First-principles data

1. Ca<sub>6</sub>GeO<sub>8</sub> (Fm-3m), neutral Ge antisite on the Ca site (Ge<sub>Ca</sub>), 30-atom supercell, elemental reference states: r²SCAN+D3(BJ)-ATM defect formation energy 5.08 eV
2. BaPbZr<sub>2</sub>O<sub>6</sub> (Cm), neutral H at an interstitial site (H<sub>i</sub>), 30-atom supercell, elemental reference states: PBEsol defect formation energy 1.26 eV
3. Ni2CuAl3 (P21/m), neutral Cu-on-Ni antisite (site 1 of 2), 24-atom cell, from the pure elements: r²SCAN defect formation energy 0.94 eV
4. ZrSnSe<sub>4</sub>, neutral Se vacancy (V<sub>Se</sub>) (site 1 of 3) in a sheet, 36-atom supercell, elemental reference states: SevenNet-l3i5 (machine-learned potential) defect formation energy 1.80 eV
5. Mg<sub>3</sub>Y<sub>3</sub>IrCuZn (P3), neutral Mg antisite on the Y site (Mg<sub>Y</sub>), 27-atom supercell, elemental reference states: r²SCAN defect formation energy 1.01 eV
6. ordered Mg<sub>0.5</sub>Zn<sub>0.5</sub>Rh (P4/mmm), neutral Mg antisite on the Zn site (Mg<sub>Zn</sub>), 32-atom supercell, elemental reference states: HSE06 (remark: doubtful: it includes the strain energy of another functional's geometry) defect formation energy -0.11 eV
7. tetragonal Ba2AgCuTe2F2 (P-4m2, No. 115), neutral V_Te, 32-atom cell, μi = μi(pure element): SevenNet-l3i5 (machine-learned potential) defect formation energy 1.59 eV
8. Zr<sub>5</sub>CuSb<sub>3</sub> (P6<sub>3</sub>/mcm), neutral Zr antisite on the Cu site (Zr<sub>Cu</sub>), 36-atom supercell, elemental reference states: r²SCAN defect formation energy 2.68 eV
9. ZrPd<sub>2</sub>Si<sub>2</sub> (I4/mmm), neutral N at an interstitial site (N<sub>i</sub>), 25-atom supercell, elemental reference states: PBEsol defect formation energy 0.42 eV
10. V<sub>2</sub>Rh<sub>9</sub>Al (P4/mmm), neutral Rh antisite on the vanadium site (Rh<sub>V</sub>), 48-atom supercell, elemental reference states: LDA (remark: doubtful: it includes the strain energy of another functional's geometry) defect formation energy 1.85 eV
11. CuGeO3, neutral Ge vacancy in a sheet, 30-atom cell, from the pure elements: GAM (remark: not the ground state; doubtful: it includes the strain energy of another functional's geometry) defect formation energy 7.85 eV
12. Ca<sub>2</sub>Pt<sub>4</sub>AgGa<sub>3</sub> (P-4m2), neutral Pt vacancy (V<sub>Pt</sub>) (site 1 of 3), 30-atom supercell, elemental reference states: PBEsol defect formation energy 1.94 eV
13. ZrCuSiP (P4/nmm), neutral Si vacancy, 32-atom cell, from the pure elements: PBEsol defect formation energy 2.12 eV
14. V<sub>6</sub>MnIn (Pm-3), neutral vanadium antisite on the Mn site, 32-atom supercell, elemental reference states: MS-PBEl (remark: doubtful: it includes the strain energy of another functional's geometry) defect formation energy 0.17 eV
15. Ba<sub>2</sub>WAlO<sub>6</sub> (I4/mmm), neutral Ba vacancy (V<sub>Ba</sub>), 30-atom supercell, elemental reference states: PBEsol defect formation energy 2.97 eV
16. SbGaTe<sub>3</sub> (P-1), neutral Te vacancy (V<sub>Te</sub>) (site 1 of 3), 30-atom supercell, elemental reference states: HSE06+D3(BJ) (remark: doubtful: it includes the strain energy of another functional's geometry) defect formation energy 1.78 eV